| Crystal | Space group | Method | Minimum site-exchange energy of two unlike atoms [eV] |
|---|---|---|---|
| GaHf6N3 | P21/m | r2SCAN meta-GGA | 3.55 |